Computed values

Formula & Space group & Functional & Remark & Result \\
\hline
RbSrRu2O8 & C2/m & DFT (r2SCAN) & - & Ru atomic magnetic moment μ(Ru) 0.58 Bohr magnetons \\
Ni4In & I4/m & DFT (r2SCAN) & - & spontaneous magnetization 0.30 T; electron spin polarisation at ε_F -58 % \\
C14H19N & P-1 & r2SCAN+rVV10 & - & ΔH_f -0.1 eV atom⁻¹ \\
CaRuAl11 & C2/m & DFT (r2SCAN) & - & intraband plasma frequency 4.93 eV; Fermi velocity v_F (rms) 6.37 ×10⁵ m/s; interconnect figure of merit ρλ 14.2 ×10⁻¹⁶ Ω m²; lowest plasma frequency ω_p 4.04 eV; ħω_p (max) 5.66 eV; figure of merit ρλ along the optimal transport axis 10.9 ×10⁻¹⁶ Ω m² \\
TiVGe & I4/mmm & DFT (r2SCAN) & - & electron occupation of the 3d subshell per titanium atom 3.0; titanium 3d band centre (filled states only, Fermi level at zero) -1.62 eV; electron occupation of the 3d subshell per vanadium atom 4.0; vanadium 3d band centre (filled states only, Fermi level at zero) -1.66 eV; electron occupation of the 4s subshell per germanium atom 1.4; germanium 4s band centre (filled states only, Fermi level at zero) -9.29 eV \\
NaCaAlSi2O7 & P2_1 & DFT (r2SCAN) & - & distance between the nearest silicon and oxygen atoms 1.59 Å; distance between the nearest aluminum and oxygen atoms 1.74 Å; distance between the nearest calcium and oxygen atoms 2.37 Å; distance between the nearest sodium and oxygen atoms 2.41 Å \\
TlPbMnBr5 & C2/c & r2SCAN+U+rVV10 & - & distance between the nearest manganese and bromine atoms 2.51 Å; distance between the nearest lead and bromine atoms 2.92 Å; distance between the nearest thallium and bromine atoms 3.18 Å \\
RhZn6 & Fm-3m & DFT (r2SCAN) & - & Fermi-level DOS projected onto Rh 4d orbitals (per eV per Rh atom) 0.46; Fermi-level DOS projected onto Zn 3d orbitals (per eV per Zn atom) 0.006 \\
NbVCl6 & P-31m & r2SCAN+U+rVV10 & - & effective density of states in the valence band at 300 K 2.2e+20 per cm³; VB1–VB2 splitting in the spin channel of the VBM 2.48 eV; splitting between the highest spin-up and highest spin-down valence states 0.45 eV \\
armstrongite (CaZrSi6O15·2H2O) & - & r2SCAN with spin–orbit coupling & - & valence-band spin-splitting energy 0.00 meV; VB spin-splitting coefficient α 0.00 eV Å; energy separation of the spin-split conduction bands 0.00 meV; conduction-band spin-splitting coefficient α 0.00 eV Å \\
NaNdCu2F8 & I422 & hybrid DFT (HSE06) & 4f levels left out & calculated lowest direct bandgap 5.65 eV \\
Y2Fe3Ni & R-3m & DFT (r2SCAN) & - & spontaneous magnetization 0.74 T; electron spin polarisation at ε_F -52 % \\